First-principles data

Crystal & Case & Method & Remark & Result \\
\hline
a shorted capacitor of polar (Pca21) Hf0.5Zr0.5O2 (001) between Mo(110) electrodes & 8 cation planes thick, ordered alloy, bcc Mo strained to fit the film, abrupt single-domain model, polarization counted from cubic fluorite, with Ta in place of the metal of the electrode's first plane at its top interface, at the bottom electrode & RPBE on r2SCAN+rVV10 geometries & the same calculation in r2SCAN+rVV10 missed its lab check; includes any change in the interface's bonding & change in the electron barrier on polarization switching (pointing away from the electrode minus toward it) 0.05 eV \\
a shorted capacitor of polar (Pca21) Hf0.5Zr0.5O2 (001) between W(110) electrodes & 8 cation planes thick, ordered alloy, bcc W strained to fit the film, abrupt single-domain model, polarization counted from cubic fluorite, with 1/2 O removed and 1/2 N added for each outermost cation at its top interface, at the bottom electrode & TASK on r2SCAN+rVV10 geometries & the same calculation in r2SCAN+rVV10 missed its lab check; includes any change in the interface's bonding & change in the electron barrier on polarization switching (pointing away from the electrode minus toward it) -0.62 eV \\
a shorted capacitor of polar (Pca21) Hf0.5Zr0.5O2 (001) between Ti-ended TiN(111) electrodes & 8 cation planes thick, ordered alloy, rock-salt TiN strained to fit the film, abrupt single-domain model, polarization counted from cubic fluorite, with Nb in place of the metal of the electrode's first plane at its top interface, at the top electrode & r2SCAN+rVV10 & this method missed its lab check; includes any change in the interface's bonding & change in the electron barrier on polarization switching (pointing away from the electrode minus toward it) -0.82 eV; effective screening length -0.065 Å \\
a shorted capacitor of wurtzite Al0.67Sc0.33N (0001) between Mo(110) electrodes & 8 cation planes thick, ordered alloy with zigzag chains of the rarer cation, bcc Mo strained to fit the film, abrupt single-domain model, with Al in place of all the outermost cations at its top interface, at the top electrode & r2SCAN+rVV10 & this method missed its lab check; includes any change in the interface's bonding & change in the electron barrier on polarization switching (pointing away from the electrode minus toward it) -0.37 eV; effective screening length -0.015 Å \\